Calculated properties

## HfSiO$_4$ (space group No. 113)
DFT (PBE) results
density: 7.284 g/cm³
mean distance to the nearest neighbour: 1.847 Å
lattice constant a: 4.535 Å
lattice constant c: 5.997 Å
mean distance from the Hf site to its 6 nearest neighbours: 2.072 Å
experiment: HfSiO4 (zircon type (hafnon), I41/amd): density = 6.97 g/cm³ (synthetic)

## InGaSe$_3$ (space group No. 12)
DFT (PBEsol) results
density: 5.732 g/cm³
mean distance to the nearest neighbour: 2.561 Å
lattice constant a: 16.44 Å
lattice constant b: 3.977 Å
lattice constant c: 7.674 Å
β of the conventional cell: 103.3 °

## La3Ta2N3O4 (space group I-4m2)
DFT (r2SCAN) results
density: 8.660 g/cm³
mean distance to the nearest neighbour: 2.174 Å
lattice constant a: 4.043 Å
lattice constant c: 20.75 Å
mean distance from the Ta site to its 5 nearest neighbours: 2.019 Å

## YAlO$_3$ (space group No. 167)
DFT (PBEsol) results
density: 5.394 g/cm³
mean distance to the nearest neighbour: 1.959 Å
lattice constant a: 5.265 Å
lattice constant c: 12.61 Å
mean distance from the Y site to its 6 nearest neighbours: 2.424 Å
experiment: YAlO3 (perovskite, Pnma): density = 5.37 g/cm³ (single crystal)

## bcc Sb
DFT (PBEsol) results
density: 7.821 g/cm³
mean distance to the nearest neighbour: 3.226 Å
lattice constant a: 3.725 Å
mean distance from the Sb site to its 12 nearest neighbours: 3.393 Å
experiment: Sb (hexagonal, R-3m): density = 6.69 g/cm³ (293 K)

## AgGaSe$_2$ (space group No. 156)
DFT (PBEsol) results
density: 5.592 g/cm³
mean distance to the nearest neighbour: 2.439 Å
lattice constant a: 4.103 Å
lattice constant c: 6.835 Å
mean distance from the Ga site to its 4 nearest neighbours: 2.509 Å
experiment: AgGaSe2 (chalcopyrite, I-42d): density = 5.84 g/cm³ (X-ray)

## B$_6$N$_5$Sb (space group No. 189)
rev-vdW-DF2 results
density: 3.249 g/cm³
mean distance to the nearest neighbour: 1.543 Å
lattice constant a: 4.739 Å
mean distance from the Sb site to its 3 nearest neighbours: 1.958 Å

## Sr$_2$MnReO$_6$ (space group No. 225)
DFT (PBEsol) results
remark: doubtful
density: 7.207 g/cm³
mean distance to the nearest neighbour: 2.103 Å
lattice constant a: 7.787 Å
mean distance from the Mn site to its 6 nearest neighbours: 1.938 Å